First-principles data

We ran TPSS on GeHgSe2 [R3m] and found that its density of states within about 0.2 eV of the Fermi energy is 0.225 states/eV per atom and its average Fermi velocity is 2.668 10⁵ m/s.

We ran HSE06 on TiPd2In [Fm-3m] and found that its density of states within about 0.2 eV of the Fermi energy is 0.630 states/eV per atom and its average Fermi velocity is 4.404 10⁵ m/s.

When LuPd [No. 63] is calculated with AM05, the density of states within about 0.2 eV of the Fermi energy is 0.619 states/eV per atom and the average Fermi velocity is 5.360 10⁵ m/s.

We ran TASK on Ba5In [No. 123] (+1.2% biaxial strain parallel to (100)) and found that its density of states within about 0.2 eV of the Fermi energy is 1.109 states/eV per atom.

We ran SCAN+rVV10 on Li5Zn4 [No. 164] and found that its density of states within about 0.2 eV of the Fermi energy is 0.325 states/eV per atom.

When LuMo5 [No. 123] is calculated with LDA, the density of states within about 0.2 eV of the Fermi energy is 0.744 states/eV per atom.

We ran HSE12s on awaruite (FeNi3) (+2.4% biaxial strain parallel to (001)) and found that its density of states within about 0.2 eV of the Fermi energy is 0.162 states/eV per atom, its electron spin polarization in an energy window around E_F is 33.54 %, its maximum site-projected spin moment is 3.679 μB, its strain-induced change in total energy is 6.905 meV per atom and its average in-plane stress (σ_xx + σ_yy)/2 (tensile > 0) is 4.226 GPa. Experiment gives unstrained FeNi3 (Cu3Au type (L1_2), Pm-3m) an ordered moment of 2.97 μB (for Fe, 298 K, neutron diffraction and magnetization).

When Co2GaGeSr2 [No. 99] (in the unit cell of Sr2Ir2GaGe) is calculated with HSE06 (remark: doubtful: the cells may be in different spin or electronic states, so their differences needn't come from the stated change), the density of states within about 0.2 eV of the Fermi energy is 0.500 states/eV per atom.

We ran PBEsol on Nb3Pd [Pm-3n] (on the lattice of V3Pd) and found that its density of states within about 0.2 eV of the Fermi energy is 0.917 states/eV per atom.

When PtNiCoAl3 [P4mm] is calculated with r2SCAN, the density of states within about 0.2 eV of the Fermi energy is 0.439 states/eV per atom.

When HfTe2 (hafnium ditelluride) [No. 186] is calculated with LDA, the density of states within about 0.2 eV of the Fermi energy is 0.334 states/eV per atom.

We ran LDA on AuGa4Ru2 [No. 139] and found that its density of states within about 0.2 eV of the Fermi energy is 0.523 states/eV per atom.

We ran PBEsol on Ti3IrRhIn3 [P-6] (remark: doubtful: the average over energy may be far from the value at the Fermi level itself, and can even change the other way) and found that its density of states within about 0.2 eV of the Fermi energy is 0.510 states/eV per atom.

We ran HSE06 on C3Pb2Si3 [No. 6] and found that its density of states within about 0.2 eV of the Fermi energy is 0.243 states/eV per atom.

We ran MS-PBEl on ZnSiAs2 (zinc silicon arsenide) [No. 160] and found that its density of states within about 0.2 eV of the Fermi energy is 0.114 states/eV per atom.

We ran r2SCAN on ScCuZnAl [F-43m] and found that its density of states within about 0.2 eV of the Fermi energy is 0.267 states/eV per atom, its average Fermi velocity is 8.671 10⁵ m/s, its ħω_p (directional average) is 5.894 eV and its orientationally averaged ρλ figure of merit is 12.11 10⁻¹⁶ Ω m².